DFT results

atomic Cl adsorbed on Si-terminated tetragonal WSi2(112) precovered with 14.5 F per nm², 1.24 nm² cell | rev-vdW-DF2 (remark: the surface itself rearranges; the layer rearranges into a lower form than its reference; the layer has a lower arrangement that the search missed; may include a further rebuilding of the surface) | smallest bond length between Cl of the adsorbate and Si of the surface: 2.09 Å